{"formula": "SiF4 adsorption complex on clean Co(0001)", "case": "coverage 1.19 per nm², intact", "xc": "r2SCAN+rVV10", "min. nonbonded d(F···Co), F in adsorbate, Co in surface [angstrom]": 3.06, "largest Δr(Si–F) upon adsorption [angstrom]": 0.004}